Calculated properties

## Cu3Au-type Pt<sub>3</sub>In, +0.8% isotropic strain within the (111) plane
SevenNet-l3i5 (machine-learned potential) results
E<sub>strained</sub> − E<sub>unstrained</sub>: 1.606 meV per atom
average in-plane stress (tensile positive): 1.880 GPa

## Ba2ZrPbO6 in P4/mmm, -1% uniaxial strain along [001]
DFT (PBEsol) results
E<sub>strained</sub> − E<sub>unstrained</sub>: 1.147 meV per atom
σ (uniaxial, tension positive): -2.516 GPa

## ordered In<sub>0.25</sub>Al<sub>0.75</sub>As in No. 38, -1.5% isotropic strain within the (010) plane
SevenNet-l3i5+D3(BJ) (machine-learned potential) results
E<sub>strained</sub> − E<sub>unstrained</sub>: 3.911 meV per atom
average in-plane stress (tensile positive): -1.720 GPa

## In<sub>6</sub>WO<sub>12</sub> in No. 148, uniaxial [1-100] strain of +1%, laterally clamped
SevenNet-l3i5+D3(BJ) (machine-learned potential) results
E<sub>strained</sub> − E<sub>unstrained</sub>: 0.876 meV per atom
σ (uniaxial, tension positive): 2.195 GPa

## cubic BaZrO<sub>3</sub>, -1% isotropic strain within the (111) plane
PET-MAD-S 1.6 (machine-learned potential) results
E<sub>strained</sub> − E<sub>unstrained</sub>: 2.782 meV per atom
average in-plane stress (tensile positive): -3.035 GPa

## rutile SnO<sub>2</sub>, +0.75% isotropic strain within the (110) plane
rigid-ion Morse (force field) results
E<sub>strained</sub> − E<sub>unstrained</sub>: 2.124 meV per atom
average in-plane stress (tensile positive): 3.723 GPa

## AuCuAl4 in Cccm, +2.4% uniaxial strain along [100]
EAM (force field) results
E<sub>strained</sub> − E<sub>unstrained</sub>: 1.318 meV per atom
σ (uniaxial, tension positive): 1.031 GPa

## Sn<sub>4</sub>As<sub>3</sub> in No. 166, +1.2% strain applied along the [1-100] axis
DFT (PBEsol) results
E<sub>strained</sub> − E<sub>unstrained</sub>: 0.790 meV per atom
σ (uniaxial, tension positive): 0.843 GPa

## TiNbMoSi<sub>6</sub> in No. 3, +2.4% isotropic strain within the (001) plane
PET-OMAD-S (machine-learned potential) results
E<sub>strained</sub> − E<sub>unstrained</sub>: 18.19 meV per atom
average in-plane stress (tensile positive): 8.471 GPa

## wurtzite CuI, +2% strain applied along the [0001] axis
DFT (PBE) results
E<sub>strained</sub> − E<sub>unstrained</sub>: 1.965 meV per atom
σ (uniaxial, tension positive): 1.197 GPa

## InAl<sub>2</sub>As<sub>2</sub>Sb in No. 44, -1% strain applied along the [001] axis
MACE-MPA-0 (machine-learned potential) results
E<sub>strained</sub> − E<sub>unstrained</sub>: 0.374 meV per atom
σ (uniaxial, tension positive): -0.437 GPa

## In<sub>3</sub>Cu<sub>5</sub>O<sub>4</sub> in No. 5, -1% isotropic strain within the (001) plane
DFT (r2SCAN) results
E<sub>strained</sub> − E<sub>unstrained</sub>: 0.275 meV per atom
average in-plane stress (tensile positive): -0.276 GPa